{"compound": "cubic scandia", "system": "Al substitutional on Sc, Wyck. 8a, frac. coords. 0 0 0", "method": "r²SCAN with HSE06 band edges", "N_unpaired (q = +2)": 0.00}
{"compound": "B-Nb2O5", "space_group": "C2/c", "system": "interstitial Nb", "method": "r²SCAN with HSE06 band edges", "remark": "further charges may be stable", "N_unpaired (q = +4)": 1}
{"compound": "sulvanite-type copper vanadium telluride", "space_group": "No. 215", "system": "Mg substitutional on Cu", "method": "r²SCAN+rVV10 with HSE06 band edges", "remark": "further charges may be stable", "N_unpaired (q = -1)": 2}
{"compound": "AlN", "space_group": "Fm-3m", "system": "interstitial Al", "method": "r²SCAN with HSE06 band edges", "remark": "further charges may be stable", "N_unpaired (q = -2)": 1}
{"compound": "Al2AsP", "space_group": "P-4m2", "system": "interstitial P", "method": "r²SCAN with HSE06 band edges", "remark": "further charges may be stable", "N_unpaired (q = +3)": 0.00}
{"compound": "lanthanum niobate", "space_group": "No. 88", "system": "W substitutional on Nb", "method": "r²SCAN with HSE06 band edges", "N_unpaired (q = -1)": 2}
{"compound": "GeSe2O6", "space_group": "No. 205", "system": "O interstitial", "method": "r²SCAN with HSE06 band edges", "N_unpaired (q = +2)": 2}
{"compound": "wurtzite-derived Mg2SbN3", "system": "Mg-on-Sb antisite defect", "method": "r²SCAN with HSE06 band edges", "N_unpaired (q = -2)": 1}